First-principles data

1. ScAlN2 (P3m1), (11-20) surface, 6.7 Å film: PBE mean nearest-neighbor separation 1.898 Å, film thickness measured between the outermost atomic centers 5.240 Å, shortest interatomic contact 1.821 Å
2. BePdF6 (R-3), (11-20) surface, 9.6 Å film: PBE mean nearest-neighbor separation 1.696 Å, film thickness measured between the outermost atomic centers 11.73 Å, shortest interatomic contact 1.520 Å
3. Pd, (111) surface, 6.8-Å-thick slab: PBE mean nearest-neighbor separation 2.787 Å, film thickness measured between the outermost atomic centers 4.551 Å, shortest interatomic contact 2.787 Å
4. tetragonal PbSnO$_{2}$ (P4mm, no. 99), 2D form, number of layers: 5: rev-vdW-DF2 mean nearest-neighbor separation 2.270 Å, geometric thickness (center to center of the outermost atoms) 22.45 Å, mean interlayer distance 5.016 Å